Computed values

formula & space group & theory & remark & alloy formation enthalpy from the I4/mmm parent compounds WGe$_2$ and WAl$_2$ [meV/atom] \\
\hline
Al1 Ge1 W1 & I4mm, #107 & RPA@r2SCAN & - & -102.4 \\
Al3 Ge1 W2 & Amm2, #38 & r2SCAN+SOC & doubtful: the cell and its end members may not have kept one structure & -28.55 \\